DFT results

the barium yttrium oxide Ba2YO4 in No. 139 was studied in r2SCAN, where its formation energy per atom equals -2.91 eV atom⁻¹.

Within r2SCAN, Chevrel-phase BiMo6Se8 is found to have a N_6s(E_F) of Bi in states/(eV·Bi atom) of 0.006, a N_6p(E_F) of Bi in states/(eV·Bi atom) of 0.33, a N_4d(E_F) of Mo in states/(eV·Mo atom) of 0.75 and a N_4p(E_F) of Se in states/(eV·Se atom) of 0.24.

Within r2SCAN, MgTi2NiIr2Al2 in No. 115 is found to have a formation energy per atom of -0.78 eV atom⁻¹.

intermetallic Sc3Zr2Fe2 in No. 12 was studied in r2SCAN, where its mean Bader basin volume V_Bader of Sc equals 13.8 Å^3, its mean Bader basin volume V_Bader of Zr equals 23.2 Å^3 and its mean Bader basin volume V_Bader of Fe equals 26.2 Å^3.

Within r2SCAN, intermetallic Zr13Rh2 in No. 2 is found to have a mean Bader basin volume V_Bader of Zr of 21.0 Å^3 and a mean Bader basin volume V_Bader of Rh of 26.7 Å^3.

intermetallic CaMg2Ag3 in No. 123 was studied in r2SCAN, where its reflectance (λ = 450 nm) equals 82 %, its reflectance (λ = 550 nm) equals 82 %, its reflectance (λ = 633 nm) equals 82 % and its reflectance (λ = 650 nm) equals 82 %.

Within r²SCAN+U, MnAsO2 in P-1 is found to have a volume of 12.5 Å³ per atom.

Within r²SCAN+rVV10, C7H3Cl2NO in No. 2 is found to have a H–O nearest-neighbor distance of 0.99 Å, a C–H nearest-neighbor distance of 1.08 Å, a C–N nearest-neighbor distance of 1.16 Å, a C–O nearest-neighbor distance of 1.32 Å, a nearest-neighbour C–C distance of 1.38 Å and a C–Cl nearest-neighbor distance of 1.72 Å.